* Ca5Ge3 (I4/mcm), (112) face, terminated at a different atomic plane: r²SCAN surface formation energy 0.79 J/m^2
* Ag4Lu (I4/m), (231) face: r²SCAN surface formation energy 1.24 J/m^2
* G-phase Ni16Mg6Si7, (331) face, spin-unpolarized: r²SCAN surface formation energy 1.97 J/m^2
* InSb2S4I (C2/m), (001) face: r²SCAN (remark: may be polar) surface formation energy 0.30 J/m^2
* Na8Si7O18 (R-3m), (0001) face: r²SCAN (remark: may be polar) surface formation energy 1.46 J/m^2
* CuMnZr4 (I422), (100) face: r²SCAN surface formation energy 1.76 J/m^2
* Ca2V2O7 (P-1), (110) surface: r²SCAN surface formation energy 0.57 J/m^2
* Ag2Pd7 (P-31m), (2-1-11) face: r2SCAN+rVV10 surface formation energy 1.70 J/m^2
* ordered BeGeAs0.5P1.5 (C2), (31-1) face: r²SCAN (remark: may be polar) surface formation energy 1.20 J/m^2
* ZnK2SiO4 (Pca2_1), (101) face: r²SCAN (remark: perhaps lowered by a distortion) surface formation energy 0.70 J/m^2
* Pr2GeAs (Cmcm), (010) face: r²SCAN surface formation energy 0.78 J/m^2
* ZnMg2S3 (Fdd2), (100) face: r²SCAN surface formation energy 0.62 J/m^2